Formula, Space group, Functional, Valence band edge splitting ΔEv between spin channels [eV], Energy of the other spin channel's band edge above the conduction band minimum [eV]
sodium cobalt rhodium fluoride NaCoRhF6, P312, r²SCAN+U, 0.03, 0.00